Simulation summary

Formula  Symmetry  Theory  Result
orthorhombic BaGa₂As₂O₇  Pnma  DFT-HSE06  computed direct gap Eg^dir 4.76 eV; computed Eg (with SOC) 4.65 eV
monoclinic IrWO₆  P2₁/c  DFT-r2SCAN  polarization contrast in reflectance at 633 nm 13 points; mean imaginary relative permittivity ε″ due to interband transitions in the 800–2500 nm range 23.8; spectrally averaged (700–1350 nm) volume-normalised absorption of a small nanosphere in water 18.7 μm² per μm³; spectrally averaged (400–700 nm) volume-normalised absorption of a small nanosphere in water 19.0 μm² per μm³